Simulation summary

hafnium(IV) oxide (space group Pca21, no. 29), Si_Hf–Mg_Hf center, charge -3, spin 1/2, about C1 symmetry, nucleus: Mg with 6 O at 2.11 to 2.27 Å, part of the defect, 3.19 Å from the atom with the most spin by DD-PBE0 on HSE06 geometries (remark: the electron may be partly the host's own) => net unpaired spin inside the atomic Voronoi polyhedron 0.003 electrons
wurtzite gallium mononitride (space group P63mc, no. 186), Mo_i, charge +3, spin 3/2, about Cs symmetry, nucleus: Mo with 6 N at 2.04 to 2.45 Å and 5 Ga at 2.44 to 2.69 Å, part of the defect and with the most spin by PBEsol on HSE06 geometries (remark: transition-metal guests' couplings missed their lab check; the orbital term is left out, and may be large) => ⁹⁵Mo Fermi-contact hyperfine constant 48.7 MHz, molybdenum-95 axial hyperfine coupling b (A∥ = a + 2b) -1.09 MHz